According to DFT-r2SCAN, the (110) surface of cubic SrSnO3 in Pm-3m (ending in half a plane of O over SrSnO) has an out-of-plane displacement of outer oxygen atoms (positive away from the slab centre) of -0.46 Å.